DFT results

SrMnSbF (P4/nmm)
functional: PBE
net magnetization: 0.00 Bohr magnetons per atom

rhombohedral ordered AlP0.5As0.5 (R3m), +0.75% axial strain in the [11-20] direction
functional: PBE
length of lattice vector a: 3.972 Å
cell length c: 19.44 Å
theoretical density: 2.984 g/cc
average nearest-neighbor distance ⟨dNN⟩: 2.410 Å
distance from phosphorus to the closest atom in its first coordination shell: 2.386 Å
distance from P to its farthest first-shell neighbor: 2.421 Å

trigonal Mo3ReS5Se3 (P3m1), +1.6% biaxial strain parallel to (0001)
functional: HSE06
theoretical bandgap: 0.00 eV

trigonal VMoC (P3m1)
functional: optB88-vdW
remark: doubtful: it includes the strain energy of another functional's geometry
formation energy from the elements: -0.36 eV atom⁻¹